Calculated properties

amorphous InGaZnO4 (cooled at 270 K/ps), O atom (bonded to 1 In and 3 Zn; 2.67 Å from the defect) at an O vacancy holding two H (charge 0; as two H on metals; the missing O was bonded to 1 In, 1 Ga and 2 Zn; nearest metals Ga at 1.8 Å, Zn at 2.0 Å, In at 2.2 Å, Zn at 2.3 Å and In at 3.6 Å)
functional: LAK on r²SCAN geometries
remark: such values missed their lab check; a learned potential made the glass
C_Q (e²qQ/h) of ¹⁷O: 1.32 MHz